First-principles data

Within RPBE on r²SCAN+rVV10 geometries, single Ru atom on S-deficient freestanding monolayer 1T-HfS2, with a closest pair of S atoms removed from the top and bottom surfaces (remark: not checked against measurements; leaving the opening costs more) is found to have a through-sheet diffusion barrier from where the atom lands of 1.48 eV.
Within HSE, interstitial H near the interface of nitrided SiO2 on the polar faces of 4H-SiC (4.9 Å into the 4H-SiC from interface 1, the Si face, (0001), of 4H-SiC against nitrided SiO2, bonded to 1 C + 1 Si at charge +1, bonded to 2 Si at charge -1) (remark: one site in one model; its depth differs with its charge) is found to have a net spin polarization N↑ − N↓ in charge state -1 of 0.00 μB, a shortest bond length of the H atom, to Si, charge state -1 of 1.737 Å and an IAO charge of the H atom, charge state -1 of -0.31 e.
Within r²SCAN, an O atom (bonded to 4 In; 3.45 Å from the defect) at an O vacancy holding two H (charge +2; as one H on metal and a hydroxyl; the missing O was bonded to 3 In; nearest metals In at 2.1 Å, In at 2.1 Å, In at 2.3 Å, In at 3.4 Å and In at 3.6 Å) in non-crystalline In-Zn oxide of metal composition In:Zn = 5:1 (remark: such values missed their lab check; a learned potential made the glass; includes a lasting rearrangement of the glass) is found to have a ¹⁷O quadrupolar coupling constant C_Q of 1.88 MHz and a η (EFG) of 0.88.
Within GGA-PBEsol, B4V3 [Immm, no. 71] (r2SCAN structure, axes a < b < c) is found to have a ballistic conductance per unit area across the (001) plane of 0.749 ×10¹⁵ S/m², a ballistic conductance per unit area across the (100) plane of 0.919 ×10¹⁵ S/m², a ballistic conductance per unit area across the (010) plane of 0.807 ×10¹⁵ S/m², a ballistic conductance per unit area across the (110) plane of 0.824 ×10¹⁵ S/m², a ballistic conductance per unit area across the (101) plane of 0.912 ×10¹⁵ S/m² and a ballistic conductance per unit area across the (011) plane of 0.805 ×10¹⁵ S/m².
the gas-phase reaction GaH2(OMe) → GaH + MeOH was studied in CCSD(T)//PBE0-D3(BJ) (remark: not checked against measurements), where its reaction enthalpy at 298 K equals 123.5 kJ/mol.
Within RPBE on r²SCAN+rVV10 geometries, one Ta atom on a perfect, vacancy-free 1H-MoTe2 ML sheet (freestanding) (remark: not checked against measurements; the top is a crossing of two electronic states; a trap on the path costs more to leave; assumes that the spin changes freely) is found to have a through-sheet diffusion barrier from where the atom lands of 0.37 eV.
the gas-phase dissociative ionization e⁻ + AsH2(OtBu) → AsH(OtBu) + H⁺ + 2 e⁻ was studied in r²SCAN-D4//ωB97X-D3(BJ) (remark: not checked against measurements), where its thermodynamic threshold (T = 0 K) equals 16.40 eV.
Interstitial H next to interstitial N in monoclinic HfO2 [P21/c] (charge +1, spin 1/2, about C1 symmetry, nucleus: Hf with 7 O at 2.05 to 2.33 Å and 1 N at 2.18 Å, 2.18 Å from the atom with the most spin) was studied in r²SCAN on HSE06 geometries (remark: this charge is never the stable one; the isotropic part lacks core polarization), where its isotropic hyperfine coupling constant of ¹⁷⁷Hf equals -12.9 MHz and its b(¹⁷⁷Hf) in A∥ = a + 2b equals 0.37 MHz.
A suspended (111)-oriented film, 3.03 nm in thickness, of AlIr [Pm-3m, no. 221] (35 atomic layers, both faces Al-terminated, 300 K, current along [1-21]) was studied in RPBE on rescaled r²SCAN geometries (remark: not checked against measurements), where its ballistic conductance per unit width equals 11.7 G₀/nm, its specific ballistic conductance Gb/A equals 0.296 ×10¹⁵ S/m², its ratio of ballistic conductance per cross-sectional area to that of the bulk equals 0.906 and its conductivity normalised by its bulk value at the same constant τ equals 0.742.
a substrate-free (010) film of beta-Ga2O3 (C2/m) made up of 10 cationic layers (indexed on a 12.2 × 3.0 × 5.8 Å cell, with 2 × (O replaced by 2 F) on each face per 69 Å² cell) was studied in r²SCAN+rVV10 (remark: not checked against measurements), where its layer-averaged bond length for cation layer 1 (layer 1 at the face with the higher vacuum level) equals 1.859 Å, its layer-averaged bond length for cation layer 2 (layer 1 at the face with the higher vacuum level) equals 1.934 Å, its layer-averaged bond length for cation layer 3 (layer 1 at the face with the higher vacuum level) equals 1.925 Å, its layer-averaged bond length for cation layer 4 (layer 1 at the face with the higher vacuum level) equals 1.929 Å, its layer-averaged bond length for cation layer 5 (layer 1 at the face with the higher vacuum level) equals 1.929 Å and its layer-averaged bond length for cation layer 6 (layer 1 at the face with the higher vacuum level) equals 1.929 Å.
Within r²SCAN, an O atom (bonded to 2 In, 1 Ga and 1 Zn; 3.05 Å from the defect) at an O vacancy (charge 0; the missing O was bonded to 2 In and 1 Zn; nearest metals Zn at 1.6 Å, In at 1.9 Å, In at 1.9 Å, Ga at 3.3 Å and Zn at 3.6 Å) in non-crystalline InGaZnO4 formed by cooling at 3 kelvin per picosecond (remark: not checked against measurements; a learned potential made the glass; with the core hole its sign may differ) is found to have an O 1s XPS binding energy shift (initial-state approximation) referenced to the mean of all O sites in the defect-free film of 0.48 eV and an initial-state oxygen 1s core-electron binding energy minus that of the same atom without the defect of 0.06 eV.
An F atom (bonded to C; one of 2 alike) of intact adsorbed CF3 on clean (110) surface of RuAl (coverage 1.00 per nm²) was studied in RPBE ΔSCF on r²SCAN+rVV10 geometries (remark: its lab check passed, but had no case like this; at best metastable, as a reacted form is lower), where its F 1s core-level binding energy (CLBE, Fermi-level reference, aligned to one measured peak) equals 686.03 eV.
An F atom (bonded to Ir of the surface; accepting an H bond from O) of reacted HF (split into F (on Ir) and H (on O)) on p(2×2)-O/Ir(111) (0.25 ML, fcc hollow) (coverage 0.98 per nm²) was studied in r²SCAN on r²SCAN+rVV10 geometries (remark: other products may be lower), where its Bader atomic charge q(F) in the electronic ground state equals -0.62 e, its Bader charge on F in the core-hole state, including the charge of the hole equals -0.01 e and its number of electrons gained by the adsorbate on core-hole formation from Bader analysis, which overestimates the charge transfer equals 0.38.
gaseous Si(nPr)(OMe) (name: methoxo(propyl)silicon) was studied in r²SCAN-D4//ωB97X-D3(BJ) (remark: not checked against measurements), where its ionisation energy (vertical) equals 7.81 eV, its adiabatic ionization energy equals 7.36 eV, its AEA equals 0.38 eV and its anion vertical detachment energy equals 0.56 eV.
Within GGA-PBEsol, wurtzite ZnO with Li on 4.17% of the cation sites and Al on 4.17% of the cation sites (stress-free, one quasi-random Zn44Li2Al2O48 cell) (remark: the same calculation in r2SCAN+rVV10 missed its lab check) is found to have an ε∞,⊥ of 4.87 and a high-frequency dielectric constant parallel to the c axis of 4.94.
Within rev-vdW-DF2//r²SCAN+rVV10, the reaction PH3(g) → PH2* + H* (dissociative adsorption; PH2 goes to the Ga atom and H to the P atom) at two bonded surface atoms (bare Ga and bare P) on bare GaP (110) surface (1.25 nm² cell) (remark: r2SCAN+rVV10 missed its lab check on barriers) is found to have an Ea (from the adsorbed state) of 1.21 eV, a transition-state energy relative to the separated reactants of 0.44 eV and a ΔE‡_rev of 1.20 eV.
a Si dangling bond (backed by three C) near the interface of Al2O3 on 4H-SiC(0001) (0.8 Å into the 4H-SiC from interface 1, the Si face, (0001), of 4H-SiC against Al2O3, total charge 0, reaction: Si• + H2 → Si-H + H) was studied in r²SCAN + transition-state theory with a kT/h prefactor (remark: one path at one site in one model; the same calculation in HSE06 missed its lab check), where its log10 of the zero-point-energy-corrected forward reaction frequency in Hz (s⁻¹) at 125 °C equals 7.9 and its log10 of the zero-point-energy-corrected forward reaction frequency in Hz (s⁻¹) at 400 °C equals 10.2.
Within harmonic transition-state theory on RPBE//rev-vdW-DF2, the reaction Al(CH3CH(CH2)CH3)3Cl* + Cu* → Al(CH3CH(CH2)CH3)2Cl* + Cu(CH3CH(CH2)CH3)* on Al-terminated θ-CuAl2(001) (remark: the surface itself rearranges; the saddle is only one stage's, and another may be higher; DFT didn't follow the whole path; the saddle is mainly another motion than the bond's breaking) is found to have a log10 of the forward rate constant in s⁻¹ at 200 °C, per site at unit coverages of 9.5, a log10 of the forward rate constant in s⁻¹ at 300 °C, per site at unit coverages of 10.2 and a log10 of the forward rate constant in s⁻¹ at 400 °C, per site at unit coverages of 10.7.
Within DD-RSH-CAM, Al on the Si site in low quartz (O2Si) is found to have a closest aluminum–oxygen distance, charge state -1 of 1.71 Å and an off-center displacement of Al (charge state -1) of 0.07 Å.
Within r²SCAN+rVV10//rev-vdW-DF2, *SiBr2Cl → *SiBrCl + *Br on C54-TiSi2(111) (Si-terminated) (remark: the same calculation in rev-vdW-DF2 missed its lab check) is found to have a forward activation barrier from the adsorbed reactant of 0.13 eV.
CaAu2 [Imma] (r2SCAN structure, axes a < b < c) was studied in LAK, where its average Fermi velocity equals 9.25 ×10⁵ m/s.
CaRhIn4 [Pmma] (r2SCAN structure, axes b < c < a) was studied in HSE, where its average Fermi velocity equals 9.21 ×10⁵ m/s.
Within r²SCAN+rVV10, the reaction OH* + HCOOH → O2CH* + H2O on amorphous Al2O3 with 7.2 OH per 100 Å² of surface (1.11 nm² cell) (remark: not checked against measurements; one patch of a glass that a learned potential made; the slab has a lower form) is found to have a ΔEr for forming the adsorbed products from the non-interacting reactants of -1.34 eV.
Within r²SCAN + a Boltzmann size-effect model, CrB-type ScSi [Cmcm, no. 63] ((101) top surface, current along [10-1], single crystal with fully diffuse surfaces) (remark: not checked against measurements; its bulk resistivity comes from a calculation that missed its lab check) is found to have a 295 K resistivity of a square nanowire, 5 nm × 5 nm cross-section of 80.8 μΩ·cm, a 295 K resistivity of a square nanowire, 10 nm × 10 nm cross-section of 55.7 μΩ·cm and a 295 K resistivity of a square nanowire, 20 nm × 20 nm cross-section of 42.6 μΩ·cm.
Within HSE06 on r²SCAN geometries, an In atom (bonded to 5 O; 3.88 Å from the defect) at an O vacancy holding one H (charge +1; as H on metal; the missing O was bonded to 3 In; nearest metals In at 2.0 Å, In at 2.1 Å, In at 2.2 Å, In at 3.7 Å and In at 3.7 Å) in non-crystalline In-Ga oxide of metal composition In:Ga = 3:1 (remark: such values missed their lab check, which had only other elements; a learned potential made the glass) is found to have a ¹¹⁵In quadrupole coupling C_Q (eQV_zz/h) of -448 MHz.
Within PBEsol (partly with r²SCAN force constants) + T-matrix and Boltzmann transport, N on the P site in zinc-blende AlP [F-43m, no. 216] (neutral, 1e20 defects/cm³) (remark: the same calculation in r2SCAN missed its lab check) is found to have an average mass-only phonon-defect scattering rate at 1 THz of 0.016 ns⁻¹, an average mass-only phonon-defect scattering rate at 1.5 THz of 0.086 ns⁻¹, an average mass-only phonon-defect scattering rate at 2 THz of 0.30 ns⁻¹, an average mass-only phonon-defect scattering rate at 3 THz of 2.5 ns⁻¹, an average mass-only phonon-defect scattering rate at 4 THz of 11 ns⁻¹ and an average mass-only phonon-defect scattering rate at 6 THz of 26 ns⁻¹.
A Zn atom (bonded to 4 O; to 5 O without the defect; 2.65 Å from the defect) at interstitial H (charge -1; as a hydroxyl; nearest metals Zn at 2.4 Å, Zn at 2.5 Å, Zn at 2.5 Å, Zn at 2.6 Å and Zn at 2.7 Å) in non-crystalline In-Zn oxide of metal composition In:Zn = 1:5 was studied in r²SCAN (remark: such values missed their lab check; a learned potential made the glass; metals trap two of the electrons, and in HSE06 such forms are almost never as stable as charge +1; includes a lasting rearrangement of the glass), where its ⁶⁷Zn quadrupolar coupling constant C_Q equals 16.8 MHz and its η (EFG) equals 0.07.
the first intermediate in the aqueous cleavage of the Si-O bond of Si(OPO(OH)2)(OSiH3)2-OSiH3 (a cluster model of SiO2) by HF2⁻ (3 further explicit waters, etchant at 1 mol/L, associative path; at this point: adduct) was studied in B3LYP-D4/C-PCM, where its interatomic distance r(Si-O) for the bond to the departing group equals 1.755 Å, its d(Si–F) of the new bond equals 1.741 Å and its ∠(new bond, bond to LG) equals 178 deg.
gaseous BBr2 (name: boron dibromide) was studied in ωB97M-V//ωB97X-D3(BJ), where its adiabatic ionization energy equals 7.01 eV.
Within r²SCAN+rVV10 in VASP, NH adsorbed on hydroxylated monoclinic ZrO2(-111) with 4.5 × 10¹⁴ bridging OH per cm² (coverage 0.75 per nm², intact) (remark: not checked against measurements) is found to have an adsorption energy (negative if bound) of -2.10 eV.
Within ωB97M-V/C-PCM//B3LYP-D4, the reaction in which solvent water hydrolyzes the Ti–N bond of a Ti(OH)3-NHTi(OH)3 cluster mimicking an oxidized titanium nitride surface (3 further explicit waters, in pure water, hydrolysis) (remark: this method missed its lab check; the change with temperature is unreliable; the metal has fewer neighbors than in many solids, so may react far more easily than its film; the metal may hold too few waters; ωB97M-V's barriers on metals are below measured ones; forms with a further bridge, which can be much lower, were left out) is found to have a log10 of the per-bond transition state theory rate in s⁻¹ at 80 °C in pure H2O of 10.8 and a log10 of the per-bond transition state theory rate in s⁻¹ at 160 °C in pure H2O of 11.5.
The etch step *GaCl + *N + HF(g) + H2O(g) → *GaCl-F + *N-H + H2O(g) (HF splitting its H-F bond over GaCl and N, with H2O as the proton's relay) on GaN(0001), with three Cl for every four top Ga atoms (at a site where one N atom starts bonded to Ga at 1.93, Ga at 1.94, Ga at 1.95, Ga at 1.98 Å, 1.05 nm² cell) was studied in r²SCAN+rVV10 (remark: other bonds change too; the polar slab has an unscreened field), where its zero-point vibrational energy correction to the coadsorption energy of both reactants before reaction equals 0.17 eV.